Relaxed structures from a DFT study of interstitial C near the interface of Al2O3 on 4H-SiC(0001)

They can include metastable forms and reference structures, such as a clean host or a free molecule. Learned potentials proposed many of the starting structures, and made any amorphous part.

A periodic cell (Al100C151H8O162Si150, charge -2), relaxed in HSE06:
571
Lattice="10.6706 11.0892 0 -11.5242 11.0892 0 0.2194 0.2714 24.2736" pbc="T T T"
C -11.442 11.165 0.145
C -3.344 11.874 0.116
C 7.731 11.882 0.12
C 4.28 4.45 0.152
C -4.607 6.644 0.231
C 0.433 8.23 0.224
C -5.508 9.61 0.199
C 5.574 9.625 0.208
C -1.203 14.167 0.224
C -4.213 14.829 0.22
C 3.85 15.518 0.198
C -5.042 17.751 0.232
C 0 19.279 0.193
C -2.849 19.999 0.236
C -0.815 3.092 0.286
C -3.807 3.735 0.25
C 1.269 5.204 0.303
C -7.664 7.498 0.289
C 3.422 7.53 0.292
C -2.434 8.909 0.273
C -8.52 10.444 0.266
C 2.586 10.489 0.312
C -0.373 11.161 0.29
C -6.344 12.594 0.303
C 4.738 12.604 0.34
C -9.255 13.397 0.279
C -1.647 5.985 0.437
C 1.784 13.423 0.384
C 0.858 16.319 0.377
C -2.072 17.058 0.429
Si 0.458 1.853 0.788
Si -2.501 2.521 0.813
Si -6.352 6.182 0.775
Si 4.732 6.188 0.76
Si 1.685 6.997 0.829
Si -4.208 8.389 0.809
Si 6.889 8.4 0.796
Si 9.012 10.683 0.787
Si -5.039 11.345 0.793
Si 6.049 11.35 0.818
Si -2.926 13.599 0.787
Si -5.931 14.353 0.82
Si 2.633 4.041 0.937
Si -3.366 5.441 0.915
Si -7.181 9.198 0.903
Si 3.912 9.211 0.931
Si -10.224 9.881 0.86
Si 0.874 9.898 0.913
Si -2.105 10.674 0.862
Si 0.026 12.92 0.871
Si 5.172 14.354 0.871
Si -3.803 16.53 0.903
Si 1.274 18.097 0.865
Si -0.411 4.732 1.03
Si -1.19 7.698 0.988
Si -8.024 12.133 0.956
Si 3.059 12.165 1.01
Si 2.203 15.141 1.011
Si -1.615 18.782 0.976
Si -0.825 15.822 1.057
C 0.504 1.784 2.718
C -2.51 2.511 2.742
C -6.362 6.217 2.717
C 4.732 6.222 2.705
C -4.196 8.429 2.729
C 6.905 8.435 2.717
C 9.035 10.667 2.709
C -5.057 11.379 2.724
C 6.038 11.383 2.736
C -2.929 13.603 2.727
C -5.928 14.352 2.74
C 2.613 4.01 2.805
C -3.367 5.465 2.803
C 1.744 6.953 2.754
C -1.219 7.702 2.85
C -7.21 9.197 2.782
C 3.887 9.203 2.8
C -10.196 9.917 2.759
C 0.913 9.921 2.798
C -2.079 10.661 2.764
C -8.048 12.132 2.814
C 0.058 12.881 2.774
C 5.168 14.353 2.774
C -3.798 16.554 2.792
C 1.319 18.051 2.776
C -1.649 18.789 2.835
C -0.378 4.741 2.877
C 3.043 12.147 2.85
C 2.185 15.11 2.858
C -0.813 15.824 2.888
Si -1.22 1.298 3.362
Si 0.91 3.5 3.422
Si -2.097 4.228 3.428
Si -5.08 4.992 3.397
Si 3.04 5.743 3.393
Si -2.939 7.198 3.413
Si -5.916 7.942 3.363
Si 5.183 7.94 3.361
Si -8.916 8.688 3.401
Si 2.182 8.675 3.41
Si -0.803 9.434 3.423
Si -3.787 10.156 3.379
Si 7.324 10.161 3.359
Si -6.755 10.904 3.408
Si 4.342 10.906 3.425
Si -9.766 11.639 3.391
Si 1.325 11.642 3.426
Si -1.662 12.385 3.394
Si -4.64 13.111 3.359
Si 6.461 13.112 3.377
Si -7.618 13.867 3.412
Si 3.481 13.877 3.448
Si -2.536 15.315 3.431
Si -5.515 16.076 3.382
Si 2.617 16.846 3.417
Si -3.368 18.286 3.403
Si -1.229 20.526 3.399
Si 0.058 6.469 3.453
Si 0.477 14.592 3.458
Si -0.371 17.564 3.456
C -1.223 1.295 5.274
C 0.913 3.5 5.314
C -2.09 4.241 5.318
C -5.079 4.994 5.297
C 3.04 5.732 5.297
C 0.056 6.468 5.334
C -2.943 7.207 5.307
C -5.924 7.945 5.276
C 5.176 7.939 5.274
C -8.913 8.685 5.299
C 2.185 8.676 5.305
C -0.804 9.435 5.311
C -3.793 10.159 5.284
C 7.314 10.159 5.266
C -6.773 10.902 5.3
C 4.325 10.901 5.309
C -9.766 11.639 5.29
C 1.329 11.641 5.312
C -1.659 12.387 5.297
C -4.648 13.115 5.277
C 6.451 13.114 5.282
C -7.626 13.862 5.306
C 3.471 13.865 5.328
C 0.481 14.593 5.335
C -2.522 15.328 5.319
C -5.508 16.078 5.287
C 2.615 16.829 5.312
C -0.372 17.558 5.333
C -3.368 18.292 5.298
C -1.23 20.523 5.293
Si 0.481 1.778 5.92
Si 2.619 4.005 5.93
Si -0.375 4.735 5.934
Si -3.369 5.482 5.924
Si -6.349 6.229 5.928
Si 4.745 6.218 5.924
Si 1.762 6.954 5.942
Si -1.233 7.705 5.927
Si -4.224 8.439 5.923
Si 6.879 8.437 5.911
Si -7.202 9.177 5.92
Si 3.896 9.17 5.919
Si 0.906 9.911 5.929
Si -2.091 10.661 5.92
Si 9.014 10.663 5.906
Si -5.071 11.39 5.918
Si 6.035 11.389 5.91
Si -8.058 12.134 5.918
Si 3.04 12.134 5.927
Si 0.049 12.868 5.935
Si -2.952 13.607 5.928
Si 8.155 13.605 5.916
Si -5.919 14.354 5.921
Si 5.185 14.357 5.922
Si 2.189 15.1 5.938
Si -0.809 15.829 5.939
Si -3.801 16.569 5.923
Si 1.335 18.054 5.942
Si -1.661 18.797 5.921
Si 0.478 21.006 5.919
C 0.479 1.778 7.808
C 2.618 4.004 7.824
C -0.376 4.736 7.821
C -3.361 5.488 7.808
C 4.746 6.216 7.821
C 1.759 6.947 7.828
C -1.234 7.708 7.805
C -4.231 8.44 7.815
C 6.873 8.437 7.801
C -7.209 9.178 7.818
C 3.889 9.172 7.814
C 0.908 9.905 7.812
C -2.095 10.662 7.806
C 9.007 10.662 7.794
C -5.084 11.387 7.808
C 6.022 11.384 7.795
C -8.063 12.136 7.808
C 3.038 12.134 7.807
C 0.054 12.866 7.817
C -2.956 13.609 7.819
C 8.146 13.606 7.808
C -5.916 14.358 7.817
C 5.186 14.36 7.808
C 2.188 15.095 7.822
C -0.806 15.83 7.821
C -3.791 16.576 7.808
C 4.321 17.318 7.819
C 1.334 18.045 7.828
C -1.66 18.8 7.801
C 0.48 20.997 7.806
Si -0.816 3.003 8.427
Si -1.655 5.987 8.442
Si 0.473 8.178 8.447
Si -2.523 8.934 8.438
Si 8.577 8.937 8.434
Si 5.596 9.661 8.45
Si -8.49 10.414 8.448
Si 2.61 10.412 8.446
Si -0.377 11.134 8.431
Si -3.391 11.879 8.445
Si 7.715 11.879 8.434
Si -6.352 12.633 8.44
Si 4.751 12.629 8.417
Si -9.337 13.37 8.444
Si 1.766 13.367 8.442
Si -1.24 14.096 8.425
Si 3.901 15.589 8.437
Si -2.087 17.08 8.441
Si 0.047 19.272 8.448
Si -0.802 22.225 8.426
Si 1.332 5.221 8.467
Si -4.637 6.711 8.457
Si 3.464 7.446 8.454
Si -5.508 9.667 8.475
Si -4.218 14.868 8.469
Si 6.888 14.867 8.452
Si -7.198 15.577 8.471
Si 0.903 16.321 8.456
Si -5.068 17.8 8.455
Si 3.038 18.548 8.462
C -0.837 2.99 10.305
C -1.642 6.005 10.314
C -4.632 6.704 10.343
C 3.452 7.44 10.347
C 0.477 8.169 10.336
C -2.531 8.942 10.314
C 8.572 8.946 10.313
C -8.499 10.424 10.347
C 2.608 10.425 10.347
C -0.375 11.122 10.313
C -3.418 11.874 10.342
C 7.688 11.873 10.331
C -6.362 12.642 10.313
C 4.749 12.643 10.285
C 1.772 13.372 10.35
C -1.244 14.085 10.298
C 3.9 15.582 10.329
C -2.067 17.099 10.313
C -5.063 17.796 10.34
C 0.055 19.26 10.344
C -0.803 22.212 10.31
C 2.181 2.287 10.351
C 1.326 5.205 10.377
C -5.524 9.658 10.391
C 5.583 9.655 10.35
C -4.204 14.889 10.386
C 6.894 14.89 10.368
C -7.197 15.564 10.388
C 0.903 16.304 10.361
C 3.029 18.545 10.362
Si 0.459 1.769 10.893
Si -0.415 4.724 10.944
Si 3.875 9.162 10.942
Si 0.904 9.886 10.943
Si -2.107 10.659 10.905
Si 8.997 10.665 10.909
Si -8.059 12.154 10.944
Si 3.063 12.154 10.946
Si 0.047 12.856 10.888
Si -2.954 13.597 10.871
Si 8.122 13.593 10.897
Si 5.192 14.357 10.911
Si 2.198 15.097 10.936
Si -0.833 15.824 10.928
Si 4.333 17.314 10.942
Si 0.473 20.98 10.948
Si 2.615 3.995 10.994
Si -3.31 5.544 11.032
Si 4.759 6.22 10.959
Si 1.745 6.927 10.967
Si -1.244 7.729 10.956
Si -4.227 8.424 11.001
Si 6.873 8.427 10.989
Si -7.237 9.183 10.999
Si -5.144 11.39 11.01
Si 5.971 11.382 10.967
Si -5.897 14.336 11.014
Si -3.739 16.64 11.036
Si 1.327 18.019 10.972
Si -1.666 18.823 10.96
H 0.453 1.737 12.372
H 4.735 6.221 12.449
H 0.062 12.818 12.363
H 4.304 17.277 12.433
O -0.544 4.634 12.524
O -2.03 10.732 12.539
O 9.093 10.763 12.546
O -2.995 13.519 12.539
O -0.928 15.758 12.513
O 1.809 6.903 12.621
O -1.353 7.902 12.607
O -4.179 8.274 12.594
O 6.92 8.316 12.588
O 3.763 9.246 12.589
O -7.408 9.289 12.648
O 0.887 9.699 12.585
O 5.74 11.424 12.591
O -5.375 11.463 12.637
O -8.006 12.218 12.605
O 3.206 12.242 12.618
O 7.997 13.527 12.558
O 5.175 14.283 12.58
O 2.351 15.114 12.614
O 1.415 17.98 12.636
O -1.765 19.016 12.613
O 0.44 20.794 12.596
O 2.684 3.973 12.685
O -3.084 5.695 12.666
O -5.815 14.21 12.657
O -3.518 16.841 12.657
Al 4.247 10.81 13.459
Al 3.582 13.996 13.538
Al -3.396 18.552 13.543
Al -2.99 7.433 13.575
Al -6.869 10.985 13.627
Al -4.494 13.494 13.642
Al -1.798 4.168 13.664
Al 2.004 8.468 13.662
Al -0.94 9.436 13.679
Al -1.952 12.136 13.745
Al -2.096 15.194 13.678
Al 1.656 19.657 13.655
Al -1.345 20.577 13.688
Al 9.107 12.171 13.761
Al 6.459 13.468 13.753
Al -8.052 13.696 13.842
Al 2.137 16.538 13.913
Al 2.514 5.348 14.007
O -0.869 2.665 14.226
O -1.168 13.703 14.154
O -0.621 11.123 14.395
O 10.469 11.181 14.442
O -3.412 3.804 14.573
O -2.38 8.887 14.624
O 2.724 10.114 14.566
O -8.379 10.216 14.643
O -3.591 12.139 14.584
O 7.496 12.127 14.596
O 4.696 13.047 14.615
O -3.729 14.872 14.559
O -2.804 20.02 14.613
O 2.866 7.02 14.731
O -6.837 12.687 14.734
O -9.556 12.884 14.718
O 3.5 15.491 14.709
O 2.471 18.198 14.722
O 0.479 8.797 14.754
Al 1.096 11.017 14.836
O 1.628 12.737 14.845
O 0.078 19.992 14.813
O 3.741 4.198 14.873
Al -10.02 11.062 14.911
O 0.857 15.63 14.938
O 1.154 4.576 14.981
O -1.405 5.298 15.043
Al 0.606 2.851 15.119
O -5.886 10.308 15.138
O 5.145 10.446 15.111
Al 0.323 13.87 15.055
O -1.735 16.328 15.057
O -3.541 6.848 15.241
O -3.869 17.935 15.224
Al -3.225 5.164 15.733
Al -3.562 16.25 15.679
Al -4.46 11.188 15.771
Al 6.651 11.194 15.777
Al 0.055 5.548 15.996
Al -0.258 16.563 15.962
Al -7.238 9.601 16.094
Al 3.817 9.606 16.051
Al -2.961 8.396 16.24
Al 4.262 12.479 16.215
Al -3.355 19.499 16.222
Al 3.98 15.481 16.403
Al 2.808 7.153 16.495
Al -6.897 12.497 16.483
Al 2.425 18.249 16.484
O 0.937 6.93 16.593
Al 0.363 8.649 16.588
O 0.589 10.677 16.584
O -0.494 13.48 16.636
Al -7.22 15.408 16.551
O 0.548 17.975 16.577
Al -0.032 19.678 16.613
O -10.378 10.886 16.701
O -5.405 15.41 16.689
O 5.755 15.467 16.733
O -0.037 2.423 16.755
O 4.514 8.003 16.824
O -8.803 8.873 16.821
O 2.3 8.885 16.815
O -5.167 12.512 16.846
O -6.588 7.981 16.897
O -3.72 10.04 16.893
O 7.359 10.029 16.885
O 5.91 12.468 16.869
O 3.443 11.125 16.972
O -7.589 11.039 17.131
O 3.579 13.866 17.119
O -1.791 19.611 17.141
O -1.389 8.477 17.15
O -2.297 5.077 17.311
O 3.166 5.549 17.314
O -2.723 16.105 17.302
O 2.791 16.608 17.251
O -7.621 13.834 17.419
Al -0.181 12.011 17.546
O 0.235 4.802 17.644
Al -4.614 14.062 17.617
O -0.109 15.811 17.617
Al 0.273 0.993 17.72
O -3.801 7.45 17.742
Al 6.375 14.032 17.662
Al -1.477 14.632 17.722
O -4.24 18.536 17.697
Al -1.138 3.628 17.791
Al 1.919 10.441 17.827
Al -9.123 10.358 17.921
O 8.053 13.669 17.943
O -2.941 13.636 17.955
Al 5.615 7.772 18.203
Al -5.46 7.787 18.266
Al -2.469 6.458 18.417
O 1.413 12.17 18.375
Al 1.434 16.237 18.413
Al -2.965 17.493 18.371
Al 1.75 5.261 18.485
O -1.402 11.229 18.542
O 0.587 9.124 18.619
O 9.659 11.297 18.609
Al 2.831 13.194 18.575
O 0.182 20.126 18.618
Al -3.93 10.298 18.691
Al 7.118 10.313 18.673
O -9.659 12.018 18.794
O -5.516 9.49 18.933
O 5.547 9.474 18.891
Al -1.178 9.015 18.986
Al -1.615 20.055 18.997
Al -8.318 13.331 19.096
O -0.914 13.749 19.245
O 1.92 14.632 19.192
O -0.695 2.795 19.32
O 2.184 3.709 19.317
O 2.739 9.998 19.283
O 5.738 14.545 19.348
O -5.191 14.562 19.251
O -1.226 7.192 19.416
O -8.303 9.868 19.36
Al -2.355 12.535 19.371
Al 8.641 12.609 19.38
O -1.723 18.248 19.365
O 5.332 6.463 19.531
O -4.064 11.879 19.516
O 6.881 11.912 19.509
O 4.15 12.285 19.472
O -5.693 6.439 19.551
O -2.876 9.255 19.605
O 8.185 9.291 19.581
O -6.865 12.293 19.622
O 1.726 6.632 19.652
Al 4.323 10.471 19.688
O 1.26 17.497 19.671
O -2.906 5.435 19.792
Al -6.747 10.49 19.752
O -3.448 16.596 19.793
Al 1.795 8.505 19.852
Al 1.409 19.449 19.856
Al -4.573 5.096 19.975
Al -5.112 16.168 20.006
Al 0.564 13.929 20.133
Al 0.748 3.048 20.33
C -10.03 12.277 20.317
Al 5.47 13.14 20.446
Al -5.58 13.297 20.463
O -7.706 8.036 20.667
O 3.381 8.236 20.68
O 0.265 4.753 20.879
Al -2.117 17.353 20.919
O -1.343 20.65 20.91
Al -1.453 6.159 20.952
O -0.903 9.685 20.984
Al -6.614 6.857 21.119
Al 4.388 6.943 21.058
O 1.098 12.473 21.068
Al 10.609 11.31 21.171
O 9.031 12.125 21.152
O -1.86 12.243 21.198
O 0.271 15.268 21.214
O -6.783 14.315 21.273
Al 1.441 5.982 21.436
Al -2.575 9.113 21.411
Al 8.476 9.174 21.395
Al 1.092 16.905 21.434
O 1.378 9.31 21.514
O -6.578 10.244 21.493
O 4.512 10.398 21.458
Al -0.341 11.331 21.482
O 0.952 20.077 21.51
O 3.986 13.652 21.608
O 3.005 16.537 21.623
O 3.33 5.625 21.662
O -2.721 7.309 21.687
O -0.525 17.898 21.72
O -3.239 18.492 21.704
O -4.653 5.12 21.805
O -0.003 7.065 21.8
O -4.251 13.425 21.78
O 6.729 13.411 21.803
O -5.012 16.288 21.826
O -5.295 7.841 21.879
O 5.721 7.882 21.86
O -3.813 10.325 21.959
O 7.219 10.318 21.978
O -2.269 15.777 22.016
O 0.631 2.592 22.07
O -1.874 4.635 22.126
Al -8.081 9.328 22.07
Al 3.023 9.416 22.08
Al 2.573 12.552 22.142
Al -3.239 12.004 22.35
Al -9.504 12.376 22.299
Al 7.762 12 22.38
Al -0.005 8.694 22.546
Al -5.325 9.558 22.51
Al 5.705 9.579 22.52
Al -3.864 15.046 22.526
Al -7.559 15.217 22.527
Al -0.454 19.611 22.489
Al -3.447 3.928 22.56
Al -4.118 6.75 22.568
Al 3.532 15.153 22.637
Al -4.634 17.892 22.575
Al -0.215 4.011 22.674
Al -0.683 15.325 22.742
O -10.989 11.325 22.943
O -8.436 10.899 23.068
O 2.784 11.016 23.097
O -8.607 13.748 23.125
O -2.173 20.251 23.11
O 1.202 5.179 23.164
O -7.525 8.039 23.152
O 3.573 8.172 23.176
O -1.777 9.132 23.15
O -0.041 11.29 23.151
O 2.194 13.913 23.207
O 0.801 16.366 23.239
H -6.208 12.848 23.484
H 4.928 12.875 23.52
H -1.362 6.283 23.625
H -1.801 17.373 23.614
